{"formula": "YB2C3", "sg": "Cmmm", "case": "spin-orbit: if heavy", "xc": "r2SCAN", "phonon-limited resistivity at 300 K along the most conductive direction (r2SCAN, with any spin-orbit correction) [μΩ cm]": 14.45, "ρ_max/ρ_min over directions (r2SCAN, SOC-corrected where applicable)": 3.77, "ρ_ph(77 K) from Ziman's formula (r2SCAN, with any SOC correction) [μΩ cm]": 1.38, "phonon-limited TCR at 300 K (r2SCAN, including any SOC correction) [% per K]": 0.491, "electron Drude lifetime τ_D at T = 300 K from r2SCAN, with spin–orbit correction if any [fs]": 14.9, "r²SCAN intraband plasma frequency with spin-orbit coupling correction, if any [eV]": 4.12}
{"formula": "Nb2SiS", "sg": "P-6m2", "case": "spin-orbit: if heavy", "xc": "r2SCAN", "phonon-limited resistivity at 300 K along the most conductive direction (r2SCAN, with any spin-orbit correction) [μΩ cm]": 18.99, "ρ_max/ρ_min over directions (r2SCAN, SOC-corrected where applicable)": 3.78, "ρ_ph(77 K) from Ziman's formula (r2SCAN, with any SOC correction) [μΩ cm]": 4.20, "phonon-limited TCR at 300 K (r2SCAN, including any SOC correction) [% per K]": 0.398, "electron Drude lifetime τ_D at T = 300 K from r2SCAN, with spin–orbit correction if any [fs]": 23.6, "r²SCAN intraband plasma frequency with spin-orbit coupling correction, if any [eV]": 2.36}
{"formula": "NbTi3N4", "sg": "Pm-3m", "xc": "r2SCAN", "phonon-limited resistivity at 300 K along the most conductive direction (r2SCAN, with any spin-orbit correction) [μΩ cm]": 25.77}
{"formula": "Cu3Si2", "sg": "R-3m", "xc": "r2SCAN", "phonon-limited resistivity at 300 K along the most conductive direction (r2SCAN, with any spin-orbit correction) [μΩ cm]": 8.66}
{"formula": "Cu3Ge (copper germanide)", "sg": "P63/mmc", "case": "spin-orbit: if heavy", "xc": "r2SCAN", "phonon-limited resistivity at 300 K along the most conductive direction (r2SCAN, with any spin-orbit correction) [μΩ cm]": 6.86, "ρ_max/ρ_min over directions (r2SCAN, SOC-corrected where applicable)": 1.18, "ρ_ph(77 K) from Ziman's formula (r2SCAN, with any SOC correction) [μΩ cm]": 1.29, "phonon-limited TCR at 300 K (r2SCAN, including any SOC correction) [% per K]": 0.356, "electron Drude lifetime τ_D at T = 300 K from r2SCAN, with spin–orbit correction if any [fs]": 13.0, "r²SCAN intraband plasma frequency with spin-orbit coupling correction, if any [eV]": 7.01}
{"formula": "ZrGeAs", "sg": "P4/nmm", "case": "spin-orbit: if heavy", "xc": "r2SCAN", "phonon-limited resistivity at 300 K along the most conductive direction (r2SCAN, with any spin-orbit correction) [μΩ cm]": 14.75, "ρ_max/ρ_min over directions (r2SCAN, SOC-corrected where applicable)": 6.62, "phonon-limited electrical resistivity at 77 K from the Ziman formula [μΩ cm]": 2.94, "phonon-limited TCR at 300 K (r2SCAN, including any SOC correction) [% per K]": 0.366, "electron Drude lifetime τ_D at T = 300 K from r2SCAN, with spin–orbit correction if any [fs]": 9.3, "r²SCAN intraband plasma frequency with spin-orbit coupling correction, if any [eV]": 5.06}
{"formula": "Ga2Y3Ge2", "sg": "Immm", "case": "spin-orbit: if heavy", "xc": "r2SCAN", "phonon-limited resistivity at 300 K along the most conductive direction (r2SCAN, with any spin-orbit correction) [μΩ cm]": 33.54, "ρ_max/ρ_min over directions (r2SCAN, SOC-corrected where applicable)": 2.16, "ρ_ph(77 K) from Ziman's formula (r2SCAN, with any SOC correction) [μΩ cm]": 8.52, "phonon-limited TCR at 300 K (r2SCAN, including any SOC correction) [% per K]": 0.355, "electron momentum relaxation time at 300 K (Drude model) [fs]": 9.0, "intraband plasma energy at the r2SCAN level [eV]": 3.34}